Calculated properties

HSE06 gives v_Ga-In_Ga in wurtzite gallium(III) nitride (space group P63mc, #186) (charge -1, spin 1, about Cs symmetry, nucleus: Ga with 4 N at 1.92 to 1.95 Å, 1.93 Å from the atom with the most spin, mean of 2 alike) (remark: the isotropic part lacks core polarization) a ⁶⁹Ga A-tensor eigenvalue of least magnitude of -44.8 MHz, a middle principal value of A(⁶⁹Ga) by magnitude of -49.3 MHz and a largest-magnitude principal value of the ⁶⁹Ga hyperfine tensor of -50.8 MHz.
r²SCAN gives layered hexagonal (held flat) AlN with Y on 33.3% of the cation sites (clamped to the wurtzite phase's (0001) plane at 0% biaxial strain, one quasi-random Al32Y16N48 cell) (remark: not checked against measurements) a cell parameter a of 3.350 Å and a c-axis length of 4.953 Å.